{"compound": "Y4SeO2", "space_group": "R-3m, rhombohedral", "method": "r2SCAN", "elastic modulus C33 [GPa]": 162.2, "elastic modulus C44 [GPa]": 53.59, "Poisson's ratio ν_H in the Hill approximation": 0.254, "longitudinal wave velocity of the polycrystalline aggregate [km s⁻¹]": 5.409, "S-wave velocity of the polycrystalline material [km s⁻¹]": 3.107, "Debye temperature Θ_D from the average sound velocity [K]": 381.1}
{"compound": "Mg3Pt2In2", "space_group": "R-3m", "method": "r2SCAN", "elastic modulus C33 [GPa]": 151.8, "elastic modulus C44 [GPa]": 27.69, "Poisson's ratio ν_H in the Hill approximation": 0.364, "longitudinal wave velocity of the polycrystalline aggregate [km s⁻¹]": 3.968, "S-wave velocity of the polycrystalline material [km s⁻¹]": 1.835, "Debye temperature Θ_D from the average sound velocity [K]": 230.0}
{"compound": "Sn7Ir2Ca", "space_group": "I4/mmm, tetragonal", "method": "r2SCAN", "elastic modulus C33 [GPa]": 110.2, "elastic modulus C44 [GPa]": 20.05, "Poisson's ratio ν_H in the Hill approximation": 0.352, "longitudinal wave velocity of the polycrystalline aggregate [km s⁻¹]": 3.631, "S-wave velocity of the polycrystalline material [km s⁻¹]": 1.737, "Debye temperature Θ_D from the average sound velocity [K]": 203.2}
{"compound": "B3N2As", "space_group": "R32", "method": "GFN1-xTB (tight binding)", "remark": "doubtful: it relaxed to a cell whose proportions differ from the given one's by over 8%", "elastic modulus C33 [GPa]": 47.40, "elastic modulus C44 [GPa]": 3.80, "Poisson's ratio ν_H in the Hill approximation": 0.270}
{"compound": "InNbTiC", "space_group": "P-3m1, trigonal", "system": "lattice parameters set to HfNbInC values", "method": "r2SCAN", "elastic modulus C33 [GPa]": 197.7, "elastic modulus C44 [GPa]": 78.21, "Poisson's ratio ν_H in the Hill approximation": 0.174, "longitudinal wave velocity of the polycrystalline aggregate [km s⁻¹]": 5.688, "S-wave velocity of the polycrystalline material [km s⁻¹]": 3.574, "Debye temperature Θ_D from the average sound velocity [K]": 458.6}
{"compound": "Sc5Co4Si", "space_group": "P4/mmm", "method": "PBEsol", "elastic modulus C33 [GPa]": 161.7, "elastic modulus C44 [GPa]": 59.99, "largest atomic spin magnetic moment [Bohr magnetons]": 0.590, "Poisson's ratio ν_H in the Hill approximation": 0.308, "longitudinal wave velocity of the polycrystalline aggregate [km s⁻¹]": 5.849, "S-wave velocity of the polycrystalline material [km s⁻¹]": 3.083}
{"compound": "Co4ZnGaN2", "space_group": "P-6m2", "method": "r2SCAN", "elastic modulus C33 [GPa]": 387.0, "elastic modulus C44 [GPa]": 83.87, "Poisson's ratio ν_H in the Hill approximation": 0.307, "longitudinal wave velocity of the polycrystalline aggregate [km s⁻¹]": 6.272, "S-wave velocity of the polycrystalline material [km s⁻¹]": 3.309, "Debye temperature Θ_D from the average sound velocity [K]": 510.6}
{"compound": "CdAgCsTe2", "space_group": "I-4m2, tetragonal", "method": "BLYP", "elastic modulus C33 [GPa]": 24.04, "elastic modulus C44 [GPa]": 4.16, "Poisson's ratio ν_H in the Hill approximation": 0.341}